First-principles data

At the DFT-r2SCAN level, the (11-20) surface of Ru2RhCo2 (R3m) (5.2 Å film) (remark: doubtful: it includes the strain energy of another functional's geometry) shows an E_surf of 2.61 J m⁻².
According to DFT-PBEsol, a (100) slab of SnSiO₄ (P-42₁m) (film 11.3 angstroms in thickness) (remark: doubtful: it includes the strain energy of another functional's geometry) has an E_surf of 1.05 J m⁻².